First-principles data

Formula & Space group & Method & Calculated band-gap energy [eV] \\
\hline
SiC$_{2}$H$_{3}$F$_{3}$ & Pma2, no. 28 & HSE06 & 7.64 \\
Cs$_{3}$K$_{2}$Sr$_{2}$Ta$_{2}$O$_{8}$F$_{3}$ & C2/m, no. 12 & PBE0 & 5.94 \\
cubic spinel Ge$_{3}$N$_{4}$ & - & r²SCANh & 3.43 \\
Be$_{2}$TeSe & I$\bar{4}$2d, no. 122 & HSE06 & 2.95 \\